Simulation summary

According to r2SCAN+rVV10 shifted to the HSE06 gap, CuCdBr4 (space group P21/c) has a calculated onset above band gap of 0.06 eV, an onset of direct absorption at 10 per μm of 2.25 eV, a direct absorption at 589 nm of 0.00 per μm and an efficiency of an ideal solar cell 0.5 μm thick by direct absorption of 19.1 %.
According to r²SCAN, NiIr (space group R-3m) has a reflectance (450 nm) of 72 %, a reflectance (550 nm) of 72 %, a reflectance (633 nm) of 75 % and a reflectance (650 nm) of 75 %.
At the r²SCAN level, YTaIr2Al (space group I-4m2) shows a plasma frequency of 3.41 eV, a rms Fermi velocity of 2.80 ×10⁵ m/s, a resistivity times mean free path of 13.8 ×10⁻¹⁶ Ω m², a lowest plasma frequency of 2.86 eV, a highest plasma frequency of 3.65 eV and a resistivity times mean free path along best axis of 12.2 ×10⁻¹⁶ Ω m².
At the r²SCAN level, pyrite-type iridium dioxide shows a magnetic moment of 0.21 μB per atom.